Crystal	Space group	Theory	Ca vacancy migration barrier [eV]
Ca2HN	Fd-3m	r2SCAN (on a learned potential's structures, which DFT didn't relax again where its forces were small, with any size correction from that potential's own relaxations)	1.45